DFT results

compound, case, functional, remark, result
the gas-phase ion-pair formation e⁻ + SiS → Si⁺ + S⁻ + e⁻, -, CCSD(T)//ωB97X-D3(BJ), not checked against measurements, 0 K thermochemical threshold energy 12.30 eV
bare α-Al2O3(0001), "etch step CH3Cl(g) → CH3 (on 1 O) + Cl (on 1 Al) (CH3Cl breaking its C-Cl bond), 1.37 nm² cell", rev-vdW-DF2//r2SCAN+rVV10, not checked against measurements, "ΔE‡ relative to the adsorbed state 1.08 eV; energy of the TS referenced to the separated reactants 0.24 eV; Ea,rev 1.91 eV"
As in place of one Rh atom 2.2 Å below the Rh(111) surface, -, RPBE on rescaled rev-vdW-DF2 geometries, the same calculation in rev-vdW-DF2 missed its lab check on pure metals, "substitutional impurity formation energy (μ_As set by gaseous AsH3 minus 3/2 H2, μ_Rh by bulk solid Rh) -0.53 eV; E_seg (vs. equivalent site 4.3 Å deep, negative when this site is preferred) -0.20 eV"
amorphous In-Zn mixed oxide with a molar In-to-Zn ratio of 5:1, "8 O atoms (those within 4 Å of the defect) at interstitial H (charge -1; as H on metal; nearest metals In at 1.9 Å, In at 1.9 Å, In at 2.1 Å, In at 3.0 Å and In at 3.2 Å)", r²SCAN, "not checked against measurements; a learned potential made the glass; usually not the lowest form at this charge; without the cell's charged background, about 0.2 eV higher per unit of positive charge", average initial-state O 1s core-level binding energy shift relative to the same atoms in the defect-free structure -0.13 eV
4H-SiC, "oxygen on the carbon site adjacent to phosphorus on the silicon site (OC–PSi), 4H polytype, charge +2, spin 1/2, on the hexagonal site of C and the quasi-cubic site of Si, about Cs symmetry, nucleus: C with 4 Si at 1.88 to 1.89 Å, 4.58 Å from the atom with the most spin", HSE06, -, carbon-13 contact hyperfine coupling 12.0 MHz; b(¹³C) (where A∥ = a + 2b) 2.06 MHz; Voronoi spin population of the atom 0.020 electrons; s contribution to the site's PAW-sphere spin magnetisation 0.002 electrons; l = 1 component of the spin population in the atom's PAW sphere 0.011 electrons
dissociation of adsorbed CO2 into CO* and O* on Al-terminated θ-CuAl2(001), -, optB88-vdW//rev-vdW-DF2, the same calculation in rev-vdW-DF2 missed its lab check; the surface itself rearranges; the saddle is mainly another motion than the bond's breaking, "forward barrier Ea,fwd, referenced to the adsorbed reactant 0.43 eV; Ea,app (from the gas-phase reactant) -1.14 eV"
Ir(CO) adsorbed on Ir(211), -, r2SCAN+rVV10//rev-vdW-DF2, the same calculation in rev-vdW-DF2 missed its lab check, "formation energy referenced to solid Ir and gas-phase CH4, H2O and H2 0.94 eV"
"TiN(100) (bare) vs. a-Si3N4 (NH2: 4.3 nm⁻², NH: 4.3 nm⁻²)", "initial uptake of bis(ethylcyclopentadienyl)ruthenium after the inhibitor 1,2,4-triazole (100 Pa; a full layer wherever it stays), precursor at 10 Pa", transition-state theory on r2SCAN+rVV10 (no better than guessing on published processes), "this method missed its lab check on sticking probabilities; first steps on ideal surfaces, not a film's selectivity; one patch of a glass that a learned potential made; the slab has a lower form; this approach missed its lab check on selectivity; uptake on Si3N4 is rough; uptake on TiN(100) may be too low", "decades of uptake selectivity, TiN(100) over Si3N4, at 150 °C -12.8; decades of uptake selectivity, TiN(100) over Si3N4, at 250 °C -10.2; decades of uptake selectivity, TiN(100) over Si3N4, at 350 °C -8.5"